Formula & Method & Remark & lg(k_fwd/s⁻¹) at 200 °C & lg(k_fwd/s⁻¹) at 300 °C & lg(k_fwd/s⁻¹) at 400 °C & log₁₀(k_−1/s⁻¹), reverse step, per site with θ = 1 for each reacting adsorbate, T = 300 °C \\
\hline
reaction HfCpCl2* → HfCpCl* + Cl* on Hf/N-terminated HfN(100) & harmonic transition-state theory on optB88-vdW//rev-vdW-DF2 & the same calculation in rev-vdW-DF2 missed its lab check on barriers & 7.6 & 8.4 & 9.0 & 8.2 \\